α-aluminium oxide, interstitial Ta atom (Ta_i), charge +2, spin 1/2, about Ci symmetry, nucleus: O with 4 Al at 1.88 to 2.20 Å and 1 Ta at 2.11 Å, 2.11 Å from the atom with the most spin, mean of 2 alike by hybrid DFT (HSE06) (remark: this charge is never the stable one) -> ¹⁷O HFC principal value A_ii (lowest in magnitude) 4.90 MHz, principal component of A(¹⁷O) with the second-largest magnitude 8.38 MHz, largest-magnitude principal value of the ¹⁷O hyperfine tensor -10.1 MHz, core spin-polarisation contribution to A_iso(¹⁷O) 3.02 MHz